formula, symmetry, case, method, remark, formation energy [eV]
MoSc₃N₄, P2/c, "neutral Mo-site vacancy, 32-atom cell, chemical potentials of the pure elements", DFT (r2SCAN), -, 3.06
MgSc4Cu5, P4/mmm, "neutral Mg vacancy, 40-atom cell, from the pure elements", DFT (LDA), doubtful: it includes the strain energy of another functional's geometry, 2.37
Al₅Ag₃, P2/m, "neutral Ag-on-Al antisite defect (next to 3 Ag and 9 Al), 32-atom supercell, Ag-rich conditions", DFT (LDA), doubtful: it includes the strain energy of another functional's geometry, -0.09
CuY₂Se, R-3m, "neutral Cu-on-Y antisite defect, 28-atom cell, chemical potentials of the pure elements", PET-MAD-S 1.6 (machine-learned potential), -, 1.98
CrW₃V₄, P4/mmm, "neutral vanadium-site vacancy (14-fold site), 32-atom cell, chemical potentials of the pure elements", DFT-PBEsol, -, 4.06
Ni₄LaSi, Cmmm, "neutral Si-site vacancy, 36-atom cell, chemical potentials of the pure elements", DFT-PBEsol, -, 3.34
NbTaY₆O₁₄, C2/m, "neutral O-site vacancy (site 1 of 5), 44-atom cell, chemical potentials of the pure elements", MACE-MPA-0 (machine-learned potential), -, 5.09
MoNbTa₄C₃, P3m1, "neutral Ta-site vacancy (site 1 of 4), 36-atom cell, chemical potentials of the pure elements", DFT (r2SCAN), -, 5.09
Zn₃HgTe₄, Pm, "neutral Te-site vacancy (site 4 of 4), 32-atom cell, chemical potentials of the pure elements", hybrid DFT (HSE06), doubtful: it includes the strain energy of another functional's geometry, 1.74
Mo₃TiS₆Se₂, Pmm2, "neutral S-on-Se antisite defect, 24-atom cell, chemical potentials of the pure elements", DFT (LDA), doubtful: it includes the strain energy of another functional's geometry, -0.53
In₂Cu₂NiRhZr₂, P-4m2, "neutral In-on-Ni antisite defect, 32-atom cell, chemical potentials of the pure elements", r²SCAN+rVV10, -, 1.14
HfIr3B4, P63/m, "neutral Ir-on-Hf antisite, 32-atom cell, from the pure elements", DFT (r2SCAN), -, 4.32
CaGa4, P-1, "neutral Ga vacancy (site 2 of 2), 25-atom cell, Ga-rich", MS-PBEl, doubtful: it includes the strain energy of another functional's geometry, 0.67
Al₂B₄N₅As, R3, "neutral interstitial B, 48-atom cell, chemical potentials of the pure elements", DFT (r2SCAN), -, 2.52
AlGa₆InN₈, P3m1, "neutral Ga-site vacancy (site 2 of 6), 48-atom cell, chemical potentials of the pure elements", PET-OMat-S (machine-learned potential), -, 6.49
KGeF₂Cl, P2₁/m, "neutral F-site vacancy, 40-atom cell, chemical potentials of the pure elements", DFT (r2SCAN), -, 4.99
BiSc₄AsSe₂, P2/m, "neutral Se-site vacancy (site 2 of 2), 32-atom cell, chemical potentials of the pure elements", r²SCAN+SOC, doubtful: it includes the strain energy of another functional's geometry, 4.39
hilgardite-1A (Ca₂H₂B₅O₁₀Cl), -, "neutral H-site vacancy (site 1 of 2), 40-atom cell, chemical potentials of the pure elements", hybrid DFT (HSE06), doubtful: it includes the strain energy of another functional's geometry, 3.08
ScAgZn2, Fm-3m, "neutral Ag vacancy, 32-atom cell, from the pure elements", r²SCAN+SOC, -, 1.97
Ga₆HfSc, P4/mmm, "neutral Hf-on-Sc antisite defect, 32-atom cell, chemical potentials of the pure elements", DFT-PBEsol, -, 0.58
AlIn₂Sc₃N₆, Pmm2, "neutral Al-on-In antisite defect (site 2 of 2), 48-atom cell, chemical potentials of the pure elements", hybrid DFT (HSE06), doubtful: it includes the strain energy of another functional's geometry, -2.36
SnSi₅, Cmc2₁, "neutral Si-site vacancy (site 3 of 5), 36-atom supercell, Sn-rich conditions", hybrid DFT (HSE06), doubtful: it includes the strain energy of another functional's geometry, 3.83
Cu₄Rh₂La, I4/mmm, "neutral La-on-Rh antisite defect, 28-atom cell, chemical potentials of the pure elements", DFT-PBEsol, -, 0.78
Zn₅HgS₄Te₂, R3, "neutral S-site vacancy (site 2 of 2), 24-atom cell, chemical potentials of the pure elements", hybrid DFT (HSE06), doubtful: it includes the strain energy of another functional's geometry, 2.71
Cd₄S₃Se, P3m1, "neutral Cd-site vacancy (site 3 of 4), 32-atom cell, chemical potentials of the pure elements", DFT (LDA), doubtful: it includes the strain energy of another functional's geometry, 4.01
AlScY₆N₈, P2/m, "neutral interstitial Sc, 32-atom cell, chemical potentials of the pure elements", SOGGA, doubtful: it includes the strain energy of another functional's geometry, -0.19
B4P2AsSb, R3m, "neutral Sb vacancy, 72-atom cell, from the pure elements", mBEEF, doubtful: it includes the strain energy of another functional's geometry, 3.18
Ti₃Te, Pm-3n, "neutral Ti-on-Te antisite defect, 32-atom supercell, Ti-rich conditions", r²SCAN+SOC, doubtful: it includes the strain energy of another functional's geometry, 0.00
CoZrC, P-62m, "neutral Co-site vacancy, 27-atom cell, chemical potentials of the pure elements", BEEF-vdW, doubtful: it includes the strain energy of another functional's geometry, 0.60
SnGaPd₂Sr, P4/nmm, "neutral Sn-site vacancy, 30-atom cell, chemical potentials of the pure elements", DFT-PBEsol, -, 2.28
AlGa₃Pd₄Sr₂, P-4m2, "neutral Pd-on-Ga antisite defect (4-fold site), 40-atom cell, chemical potentials of the pure elements", PET-MAD-S 1.6 (machine-learned potential), -, 0.50
Sc3Ga, Pm-3m, "neutral C interstitial, 32-atom cell, Sc-rich", DFT (LDA), doubtful: it includes the strain energy of another functional's geometry, -2.16